Crystal  System  Functional  Remark  Common logarithm of the net per-site reaction rate in s⁻¹ at 150 °C, competition from other reactions ignored  Common logarithm of the net per-site reaction rate in s⁻¹ at 250 °C, competition from other reactions ignored  Common logarithm of the net per-site reaction rate in s⁻¹ at 350 °C, competition from other reactions ignored  Common logarithm of the net per-site reaction rate in s⁻¹ at 450 °C, competition from other reactions ignored
methylated amorphous SiO2 (a model of SiOCH), with 2.8 Si-CH3 and 1.4 OH per nm²  reaction O-H* + PH3 → O-PH2* + H2, 1.45 nm² cell, gas at 10 Pa  transition-state theory on HSE06-D3(BJ)//r2SCAN+rVV10  r2SCAN+rVV10 missed its lab check on sticking probabilities; one patch of a glass that a learned potential made; the slab may have a lower form  -29.7  -23.8  -19.8  -16.9